{"compound": "KMg2FeAlSi3O12", "space_group": "P1", "method": "r2SCAN+U", "mean spins with what they induce (Fe) [μB]": 4}
{"compound": "monoclinic trinickel tetraselenide", "method": "r2SCAN", "resistivity times mean free path along worst axis [×10⁻¹⁶ Ω m²]": 22.4, "spin polarisation of current [%]": 37}
{"compound": "Mg4Zn3Ga4", "space_group": "P2/m", "method": "r2SCAN", "electrons outside the atoms per formula unit": 0.17}
{"compound": "Rb3K3CaBr8", "space_group": "R-3m", "method": "r2SCAN+rVV10", "energy above hull [meV/atom]": 21, "cohesive energy [eV/atom]": 3.33, "density [g/cm³]": 2.99}